Computed values

Lu substituting for Sc in Sc2NiAl8 (space group P4/mmm) (1 in 8) was studied in r²SCAN, where its substitution energy equals 0.17 eV.